Li3Cd (space group Fm-3m) | PW91 | lowest zone-center optical phonon frequency (negative if imaginary): 171.8 1/cm
HfZr2TiO8 (space group I-4), +3% uniaxial strain along [001] | revTPSS | harmonic average of the effective mass of holes over crystal directions: 1.576 m0
PbGePBi (space group R3m, #160) | PBE | near-Fermi-level density of states (DOS, window half-width ≈ 0.2 eV): 0.391 states/eV per atom | average Fermi velocity: 6.841 10⁵ m/s
CdI2-type magnesium diiodide, under biaxial strain of +1% in the (0001) plane | PBE+D3(BJ) | calculated VBM–CBM gap: 3.41 eV
InAlAsSb (space group R3m) | r2SCAN+rVV10 (remark: doubtful) | near-Fermi-level density of states (DOS, window half-width ≈ 0.2 eV): 0.017 states/eV per atom
WV3O8 (space group Pmmm, #47) | PBEsol | calculated VBM–CBM gap: 0.00 eV
HfZrSn2O8 (space group P-4m2) | PBEsol (remark: without LO-TO splitting) | highest Γ-point phonon frequency: 706 1/cm
TaVSi4 (space group P2, #3), under biaxial strain of -1% in the (100) plane | PBE | near-Fermi-level density of states (DOS, window half-width ≈ 0.4 eV): 0.365 states/eV per atom
Co3Sn2S2 (space group R-3m, #166), ISPIN = 1 | r²SCAN | near-Fermi-level density of states (DOS, window half-width ≈ 0.4 eV): 0.527 states/eV per atom
Ta3NbAs3P (space group C2, #5), under biaxial strain of +0.8% in the (001) plane | PBE | longest As–neighbour distance in the first coordination sphere: 2.666 Å | lattice strain perpendicular to the (001) planes: -0.323 %
In3Ga5Se6S2 (space group P3m1), -1% biaxial strain in the (0001) plane | PET-OMAD-S+D3(BJ) (machine-learned potential) | strain energy: 1.626 meV per atom | half-trace of the in-plane stress tensor (compression negative): -1.115 GPa
ordered Sc0.5Ga0.5N (space group P4/mmm, #123), fixed ScInN2 cell | PBE | Hill shear modulus: 75.75 GPa | VRH-averaged elastic modulus E: 181.7 GPa | elastic constant C11: 259.6 GPa | elastic constant C12: -29.06 GPa | elastic constant C13: 79.46 GPa | elastic constant C33: 130.6 GPa
CsAlSiO4 (space group Pnc2, #30) | PBEsol | ρ_calc: 3.616 g cm⁻³ | mean distance to the closest neighbouring atom: 1.828 Å | unit cell dimension a: 9.462 Å | lattice constant b: 9.177 Å | cell length c: 5.330 Å
Ag5PS4Cl2 (space group Amm2, #38) | TPSS (remark: doubtful: it includes the strain energy of another functional's geometry) | heat of formation: -0.21 eV per atom
BaO6BrCl (space group Cc), +1.6% biaxial strain in the (010) plane | PBEsol | calculated direct band gap: 4.161 eV
RuNiGeSi (space group Pm) | SevenNet-0 (machine-learned potential) | mean atomic volume: 13.7 Å^3/atom
Mn2PtGa (space group Pmmm), -1% uniaxial strain along [010] | MACE-MPA-0 (machine-learned potential) | strain energy: 0.355 meV per atom | uniaxial stress (+ tensile, − compressive): -0.717 GPa
MgGe2O5 (space group Cmcm, #63), pressure: 5 GPa | BLYP (remark: doubtful) | harmonic average of the effective mass of holes over crystal directions: 2.207 m0
Mn2Co4GaSn (space group R-3m) | PBEsol | mean atomic volume: 12.0 Å^3/atom
RuZrMo4N6 (space group P3m1, #156), +1% uniaxial strain parallel to [1-100] | PBEsol | near-Fermi-level density of states (DOS, window half-width ≈ 0.4 eV): 0.551 states/eV per atom
beta-quartz germanium(IV) oxide | r²SCAN | unit cell dimension a: 5.369 Å | cell length c: 5.889 Å | ρ_calc: 3.546 g cm⁻³ | mean distance to the closest neighbouring atom: 1.728 Å; vs measured: GeO2 (amorphous): density 3600 kg/m³, or 3.6 g/cm³
Ti2NbCAs2 (space group P3m1) | SevenNet-l3i5 (machine-learned potential) | lowest zone-center optical phonon frequency (negative if imaginary): 78.76 1/cm
Cs3VF8 (space group P63mc, #186) | r²SCAN | highest spin moment of any atom: 0.000 μ_B
Ge13Sn3 (space group Cm) | PBE | near-Fermi-level density of states (DOS, window half-width ≈ 0.4 eV): 0.085 states/eV per atom
Rb2K3Cl5 (space group C2/m), +2% biaxial strain in the (001) plane | PBEsol | mean atomic volume: 27.9 Å^3/atom
PbCdSe2 (space group P-6m2, #187), fixed PbZnSe2 cell | rev-vdW-DF2 | near-Fermi-level density of states (DOS, window half-width ≈ 0.2 eV): 0.413 states/eV per atom
Li2AgVO4 (space group P-6m2, #187), fixed Li2AgNbO4 cell | PBEsol | calculated VBM–CBM gap: 0.00 eV
Ag2InSn (space group P-6m2, #187), -0.75% uniaxial strain parallel to [0001] | PBE | mean transverse strain ε_trans: 0.346 %
ZrCuP (space group P-62m, #189) | SevenNet-l3i5 (machine-learned potential) | lowest zone-center optical phonon frequency (negative if imaginary): 99.09 1/cm
Lu2CoIn3 (space group P63/mmc, #194), +1.2% uniaxial strain parallel to [0001] | PBEsol | calculated VBM–CBM gap: 0.00 eV
SrPbNb2O6 (space group P4/mmm), +2% uniaxial strain along [001], other dimensions held | PET-MAD-S 1.6 (machine-learned potential) | strain energy: 5.407 meV per atom | uniaxial stress (+ tensile, − compressive): 6.292 GPa
cubic perovskite barium metatitanate, -3.6% uniaxial strain parallel to [111] | PBEsol | strain energy: 16.30 meV per atom | uniaxial stress (+ tensile, − compressive): -11.78 GPa